Computed values

A Ca_Sr center in Sr-Mg compound SrMg5 (space group P6/mmm) (substituted fraction x = 1/12) was studied in HISS, where its D(E) averaged from about 0.4 eV below to about 0.4 eV above EF equals 0.475 states/eV per atom.

Zr substituting for Y in Y2Pt9Sb (space group P4/mmm) (1 in 4) was studied in HSE03, where its D(E) averaged from about 0.4 eV below to about 0.4 eV above EF equals 0.358 states/eV per atom.